DFT results

* Si2N2O [Cmc21], neutral O vacancy, 30-atom cell, from the pure elements: PBE (remark: doubtful) formation energy E_f 5.49 eV
* thorium hexaboride (ThB₆) [Pm3̄m], Va(B)×, B-rich limit, 28-atom supercell: PBEsol (remark: doubtful) formation energy E_f 1.90 eV
* SiO2 [P-1], neutral Si vacancy (site 1 of 2), 36-atom cell, O-rich: SevenNet-l3i5 (machine-learned potential) formation energy E_f 7.33 eV
* WMoSe4 [P-6m2], neutral W interstitial, 24-atom cell, from the pure elements: LDA (remark: doubtful: it includes the strain energy of another functional's geometry) formation energy E_f 3.90 eV
* TiSn3O8 [Cmmm], neutral H interstitial, 24-atom cell, from the pure elements: LDA (remark: doubtful: it includes the strain energy of another functional's geometry) formation energy E_f 0.12 eV
* GaAlO3 [R3m], neutral Ga vacancy (6-fold site), 40-atom cell, from the pure elements: PBEsol formation energy E_f 8.92 eV
* Hf3ZrSe6Te2 [Pm], neutral Se vacancy (site 2 of 6), 24-atom cell, from the pure elements: MACE-MPA-0+D3(BJ) (machine-learned potential) formation energy E_f 3.17 eV
* Al₆GaScN₈ [C2/m], Va(Al)× (site 2 of 3), supercell size: 48 atoms, reference: pure elements: revPBE (remark: doubtful: it includes the strain energy of another functional's geometry) formation energy E_f 7.15 eV
* Sn3Ge2SiN8 [Pm], neutral Sn-on-Ge antisite (site 2 of 2), 28-atom cell, from the pure elements: r2SCAN+rVV10 (remark: doubtful: it includes the strain energy of another functional's geometry) formation energy E_f 1.19 eV
* α-GeTe [R3m], neutral Te vacancy, 32-atom cell, Te-rich: PBE formation energy E_f 2.29 eV
* Ti₄ZrN₅ [R3̄m], Bᵢ×, supercell size: 40 atoms, reference: pure elements: PET-OMat-S (machine-learned potential) formation energy E_f 4.55 eV
* ScIn3N4 [Pm-3m], neutral N vacancy (next to 4 In and 2 Sc), 32-atom cell, from the pure elements: PBEsol formation energy E_f 1.93 eV
* BaNi2P4 [I4/mmm], neutral Ni vacancy, 28-atom cell, from the pure elements: PBE (remark: doubtful: it includes the strain energy of another functional's geometry) formation energy E_f 1.45 eV
* AlB₃N₄ [Pm], Va(N)× (site 1 of 4), supercell size: 32 atoms, reference: pure elements: vdW-DF-C09 (remark: doubtful: it includes the strain energy of another functional's geometry) formation energy E_f 7.01 eV
* hexagonal tungsten silicide, Oᵢ×, W-rich limit, 27-atom supercell: r2SCAN (remark: doubtful: it includes the strain energy of another functional's geometry) formation energy E_f 1.40 eV
* AlGaPSb [R3m], Va(P)×, supercell size: 28 atoms, reference: pure elements: LDA formation energy E_f 2.81 eV
* magnesium thioaluminate (MgAl₂S₄) [Fd3̄m], Va(Mg)×, supercell size: 28 atoms, reference: pure elements: PBEsol (remark: doubtful) formation energy E_f 5.16 eV
* GeSi₉ [Cm], Geᵢ×, Ge-rich limit, 30-atom supercell: MACE-MPA-0 (machine-learned potential) formation energy E_f 3.23 eV
* BiInO3 [R32], neutral O interstitial, 30-atom cell, from the pure elements: PBE+D3(BJ) (remark: doubtful: it includes the strain energy of another functional's geometry) formation energy E_f 0.75 eV
* rock-salt InN [Fm-3m], neutral In vacancy, 32-atom cell, N-rich: MACE-MPA-0 (machine-learned potential) formation energy E_f 2.53 eV
* Zn6SSe3Te2 [P3m1], neutral Te vacancy (site 2 of 2), 36-atom cell, from the pure elements: PBE formation energy E_f 2.47 eV
* AlInN₂ [I4̄2d], Va(N)×, supercell size: 32 atoms, reference: pure elements: PBE formation energy E_f 2.95 eV
* HfTiB4 [P6/mmm], neutral Ti vacancy, 24-atom cell, from the pure elements: PBEsol formation energy E_f 6.02 eV
* HgCuZr₄ [P4/mmm], Cu(Hg)×, supercell size: 24 atoms, reference: pure elements: PET-OMat-S (machine-learned potential) formation energy E_f 0.39 eV